- V2Se9(110)/ZnSe(110): r²SCAN+rVV10 work of interfacial separation 0.291 J/m^2, shortest interfacial contact distance 2.44 Å, interfacial dipole energy -0.412 eV
- PtSTe on ZrSe2: r²SCAN+rVV10 with HSE06 band edges (remark: unreliable, as it has next to no gap) conduction band offset E_c(PtSTe) − E_c(ZrSe2) 0.948 eV
- HgIn(01-12)/Rb2S(111) Schottky contact, lattice match 2: r²SCAN+rVV10 with HSE06 band edges (remark: this method failed a lab check: a barrier's change between two metals on one substrate) n-type Schottky barrier height 1.07 eV, p-type Schottky barrier height 1.89 eV
- interface of β-Al1.25In0.25Ga0.5O3 with β-(AlxGa1−x)2O3 (x = 0.125) on β-Ga2O3(001): a dielectric-dependent hybrid+SOC (remark: this method failed a lab check: barrier for holes) valence band offset E_v(β-Al1.25In0.25Ga0.5O3) − E_v(β-Al0.25Ga1.75O3) -0.219 eV
- Zr contact to AlGaSb2(110): r2SCAN interfacial energy -0.527 J/m^2
- Im-3m Na(100) on Fm-3m LaBi(100): r²SCAN+rVV10 work of interfacial separation 0.530 J/m^2, shortest interfacial contact distance 3.01 Å, V_CPD -1.10 eV
- B1 N1 Zr4 in #74: r2SCAN bulk modulus K 125 GPa
- cubic LaAlO3(100)/Cs2S(100): r²SCAN+rVV10 work of interfacial separation 1.18 J/m^2, shortest interfacial contact distance 2.84 Å, interfacial dipole energy 0.991 eV
- P-43m Cu3TaS4(110) on I-42d CuGaSe2(110): r²SCAN+rVV10 with HSE06 band edges valence band offset E_v(Cu3TaS4) − E_v(CuGaSe2) -0.275 eV, conduction band offset E_c(Cu3TaS4) − E_c(CuGaSe2) 1.21 eV
- TiN(001)/corundum-structured Al2O3(11−20) interface: r²SCAN+rVV10 (remark: this method failed a lab check: a work of adhesion's change between two substrates) work of separation (WoS) 0.930 J/m^2, work of adhesion (capped at twice the metal surface energy) 0.934 J/m^2, equilibrium contact angle 118 °
- WS2 on HgI2: r²SCAN+rVV10 with HSE06 band edges (remark: this method failed a lab check: barrier for holes) valence band offset E_v(HgI2) − E_v(WS2) -0.594 eV
- trigonal La2O3(01-11)/YPO4(100): r²SCAN+rVV10 work of interfacial separation 1.29 J/m^2, shortest interfacial contact distance 2.15 Å, interfacial dipole energy -1.34 eV